Relaxed structures from a DFT study of the reaction Zr(NEtMe)4 → Zr(NEtMe)3* + NEtMe* (dissociative adsorption) on bare Si(100), with buckled dimers (p(2×2))

They can include metastable forms, forms that only their symmetry keeps from distorting, and reference structures, such as a clean host or a free molecule. Many lattices were held, and may come from another functional. Learned potentials proposed many of the starting structures, and made any amorphous part.

A slab (12 C, 48 H, 4 N, 56 Si and 1 Zr atoms), relaxed in r2SCAN+rVV10 with the first 32 atoms held:
121
Lattice="10.8715 0 0 0 10.8715 0 0 0 30" pbc="T T F"
H 0.814 0.797 6.007
H 6.227 0.815 6
H 1.92 1.904 6.007
H 7.338 1.927 6
H 3.515 3.532 6.007
H 8.969 3.509 6
H 4.622 4.638 6.007
H 10.08 4.62 6
H 6.25 6.233 6.007
H 0.791 6.251 6
H 7.356 7.339 6.007
H 1.903 7.362 6
H 3.533 8.945 6
H 8.951 8.968 6.007
H 4.644 10.056 6
H 10.057 10.074 6.007
Si 0 0 6.928
Si 5.436 0 6.928
Si 2.718 2.718 6.928
Si 8.154 2.718 6.928
Si 0 5.436 6.928
Si 5.436 5.436 6.928
Si 2.718 8.154 6.928
Si 8.154 8.154 6.928
Si 4.077 1.359 8.287
Si 9.513 1.359 8.287
Si 1.359 4.077 8.287
Si 6.795 4.077 8.287
Si 4.077 6.795 8.287
Si 9.513 6.795 8.287
Si 1.359 9.513 8.287
Si 6.795 9.513 8.287
Si 8.141 0.013 9.642
Si 5.477 2.679 9.64
Si 10.828 2.764 9.645
Si 2.71 5.441 9.647
Si 8.172 5.422 9.639
Si 0.037 8.109 9.643
Si 5.396 8.192 9.639
Si 2.723 10.865 9.644
Si 1.346 1.392 10.91
Si 4.101 4.053 10.915
Si 6.771 6.796 10.894
Si 9.513 9.483 10.905
Si 6.821 1.354 11.092
Si 9.499 4.106 11.104
Si 1.368 6.766 11.093
Si 4.056 9.527 11.082
Si 2.71 2.73 12.246
Si 5.461 5.42 12.225
Si 8.147 8.121 12.223
Si 10.868 10.864 12.206
Si 5.423 0.014 12.472
Si 8.139 2.752 12.509
Si 0.015 5.424 12.529
Si 2.727 8.135 12.482
Si 9.665 1.383 13.719
Si 4.15 6.664 13.701
Si 9.488 6.941 13.747
Si 6.793 9.39 13.71
Si 1.243 9.527 13.711
Si 4.123 1.535 13.751
Si 1.448 3.974 13.775
Si 6.626 4.111 13.78
Si 2.086 0.696 14.44
Si 8.835 10.22 14.438
Si 7.674 5.944 14.894
Si 3.305 4.869 14.971
Si 5.829 7.665 15.023
Si 0.508 2.236 15.106
Si 10.407 8.672 15.102
Si 4.996 3.148 15.233
H 8.568 3.19 15.728
H 2.678 7.432 15.864
H 1.155 6.683 16.298
H 6.221 0.105 16.524
H 10.206 5.324 16.543
N 2.891 5.49 16.571
C 2.211 6.779 16.612
N 8.1 5.656 16.721
C 8.468 3.185 16.818
H 6.591 4.202 16.982
H 9.761 6.966 16.99
H 7.982 2.247 17.085
C 9.493 5.91 17.135
H 9.475 3.184 17.241
H 1.276 4.291 17.299
C 7.635 4.356 17.283
H 2.887 3.571 17.41
C 2.337 4.514 17.498
Zr 6.906 7.406 17.454
C 6.045 0.258 17.593
H 5.008 0.581 17.719
H 6.679 1.078 17.934
H 1.789 8.468 17.864
H 8.876 10.844 17.853
H 4.844 5.26 18.004
C 2.265 7.487 17.957
N 7.58 9.186 18.087
H 9.612 5.641 18.193
H 5.483 9.155 18.173
H 9.658 9.32 18.245
H 3.303 7.632 18.277
H 7.661 4.443 18.377
C 6.317 9.862 18.384
C 8.769 9.923 18.442
H 2.423 4.856 18.535
H 1.738 6.936 18.742
C 5.121 5.483 19.04
N 6.01 6.63 19.11
H 5.557 4.578 19.485
H 6.246 10.066 19.466
H 8.753 10.201 19.508
H 4.184 5.702 19.571
H 6.728 8.081 20.422
C 6.17 7.14 20.466
H 5.177 7.371 20.89
H 7.886 5.924 20.985
C 6.904 6.177 21.395
H 6.347 5.249 21.542
H 7.051 6.636 22.377

A slab (12 C, 48 H, 4 N, 56 Si and 1 Zr atoms), relaxed in r2SCAN+rVV10 with the first 32 atoms held:
121
Lattice="10.8715 0 0 0 10.8715 0 0 0 30" pbc="T T F"
H 0.814 0.798 6.007
H 6.227 0.815 6
H 1.92 1.904 6.007
H 7.338 1.927 6
H 3.515 3.532 6.007
H 8.969 3.509 6
H 4.622 4.638 6.007
H 10.08 4.62 6
H 6.25 6.233 6.007
H 0.791 6.251 6
H 7.356 7.339 6.007
H 1.903 7.362 6
H 3.533 8.945 6
H 8.951 8.968 6.007
H 4.644 10.056 6
H 10.057 10.074 6.007
Si 0 0 6.928
Si 5.436 0 6.928
Si 2.718 2.718 6.928
Si 8.154 2.718 6.928
Si 0 5.436 6.928
Si 5.436 5.436 6.928
Si 2.718 8.154 6.928
Si 8.154 8.154 6.928
Si 4.077 1.359 8.287
Si 9.513 1.359 8.287
Si 1.359 4.077 8.287
Si 6.795 4.077 8.287
Si 4.077 6.795 8.287
Si 9.513 6.795 8.287
Si 1.359 9.513 8.287
Si 6.795 9.513 8.287
Si 8.136 0.025 9.633
Si 5.474 2.685 9.646
Si 2.718 5.444 9.643
Si 8.17 5.416 9.635
Si 0.051 8.11 9.635
Si 5.386 8.193 9.642
Si 2.722 10.864 9.65
Si 10.837 2.744 9.652
Si 1.352 1.374 10.944
Si 4.099 4.066 10.925
Si 6.763 6.789 10.882
Si 9.536 9.508 10.867
Si 6.809 1.347 11.097
Si 9.499 4.089 11.089
Si 1.391 6.777 11.089
Si 4.044 9.529 11.099
Si 8.152 8.152 12.127
Si 5.451 5.435 12.249
Si 10.851 10.857 12.24
Si 2.717 2.739 12.258
Si 5.407 0.013 12.491
Si 8.135 2.741 12.506
Si 0.04 5.409 12.475
Si 2.719 8.147 12.53
Si 9.469 6.923 13.592
Si 6.86 9.373 13.63
Si 9.647 1.359 13.719
Si 4.098 1.537 13.777
Si 1.46 4.006 13.775
Si 6.609 4.081 13.772
Si 4.169 6.693 13.76
Si 1.214 9.529 13.792
Si 2.04 0.723 14.495
Si 7.717 5.923 14.772
Si 8.655 10.37 14.76
Si 3.285 4.912 15.028
Si 5.932 7.658 15.027
Si 0.467 2.293 15.09
Si 10.29 8.61 15.059
Si 4.97 3.175 15.25
H 6.045 10.609 16.033
H 10.429 5.983 16.058
H 2.743 7.489 16.143
H 6.748 1.301 16.449
H 9.88 4.33 16.379
N 8.363 5.846 16.504
N 8.104 10.512 16.52
H 7.769 3.189 16.554
N 2.909 5.458 16.642
Zr 7.974 8.186 16.619
C 6.761 0.232 16.694
C 9.754 5.379 16.668
H 9.305 1.335 16.927
C 2.557 6.818 16.986
H 6.421 5.312 17.124
H 2.667 3.473 17.223
H 1.489 6.913 17.249
H 10.061 10.658 17.244
C 9.12 0.34 17.353
C 7.713 3.641 17.549
C 7.454 5.131 17.45
H 6.415 0.105 17.725
C 2.566 4.474 17.658
H 10.056 5.483 17.717
H 3.146 7.194 17.835
H 1.502 4.578 17.937
H 6.879 3.168 18.074
H 8.639 3.421 18.085
H 7.556 5.585 18.442
H 9.628 7.787 18.457
H 4.483 4.392 18.639
N 7.55 8.158 18.593
C 8.762 0.482 18.822
C 3.434 4.557 18.906
H 5.617 8.807 18.899
H 7.934 1.175 18.976
C 8.816 7.817 19.215
H 8.49 10.396 19.267
H 9.629 0.88 19.357
H 3.35 5.53 19.398
C 6.446 8.414 19.496
H 3.138 3.791 19.63
H 5.63 6.411 19.58
H 8.815 6.83 19.699
H 9.136 8.564 19.957
H 6.734 9.206 20.209
C 5.972 7.187 20.267
H 6.765 6.771 20.895
H 5.138 7.454 20.922
